Calculations on HfTiAl2 in P4/mmm with r2SCAN+SOC yield a D(E) averaged from about 0.4 eV below to about 0.4 eV above EF of 0.733 states/eV per atom.
With DFT (LDA), we obtain for ordered TiW0.5Mo0.5Te4 in Pmm2 a D(E) averaged from about 0.4 eV below to about 0.4 eV above EF of 0.765 states/eV per atom.
With DFT (LDA), we obtain for P replacing Se (3-fold site) in In3Se4 in R-3m (1 out of 16) a D(E) averaged from about 0.4 eV below to about 0.4 eV above EF of 0.145 states/eV per atom.
With DFT-r2SCAN, we obtain for a neutral Zn-on-Sn antisite in Mg3Zn2Sn in P4/mmm (supercell size: 54 atoms) a D(E) averaged from about 0.4 eV below to about 0.4 eV above EF of 0.325 states/eV per atom.
With MS0, we obtain for Mg8LaZn4 in C2/m a D(E) averaged from about 0.4 eV below to about 0.4 eV above EF of 0.353 states/eV per atom.
With DFT-r2SCAN, we obtain for vanadium replacing Ta in HfTaC2 in R-3m (1 out of 7) a D(E) averaged from about 0.4 eV below to about 0.4 eV above EF of 0.293 states/eV per atom.
Calculations on a neutral Cs vacancy in CsPdTe in C2/m (36-atom cell) with v2-sregTM yield a D(E) averaged from about 0.4 eV below to about 0.4 eV above EF of 0.446 states/eV per atom.
With r2SCAN+SOC, we obtain for Ba4Zn3Ge in Pmm2 a D(E) averaged from about 0.4 eV below to about 0.4 eV above EF of 0.851 states/eV per atom.
Calculations on Ga replacing B (site 4 of 4) in TiNb3B4 in Pmm2 (1 out of 16) with DFT-r2SCAN yield a D(E) averaged from about 0.4 eV below to about 0.4 eV above EF of 0.287 states/eV per atom.
With HISS, we obtain for Mo replacing Fe (site 1 of 2) in MnFe4Ni15 in P4/mmm (25% Mo-doped) a D(E) averaged from about 0.4 eV below to about 0.4 eV above EF of 0.182 states/eV per atom, an electron spin polarization in an energy window around EF of 52.27 %, a total spin moment per cell of 27.89 μB and a max. atomic spin moment ms of 4.077 μB.
With optPBE-vdW, we obtain for a neutral interstitial C atom in Ti3GeN in Cmcm (supercell size: 30 atoms) a D(E) averaged from about 0.4 eV below to about 0.4 eV above EF of 0.551 states/eV per atom.
With optB88-vdW, we obtain for a neutral Hf-site vacancy (next to 3 C and 3 N) in HfZrCN in P3m1 (supercell size: 32 atoms) a D(E) averaged from about 0.4 eV below to about 0.4 eV above EF of 0.320 states/eV per atom.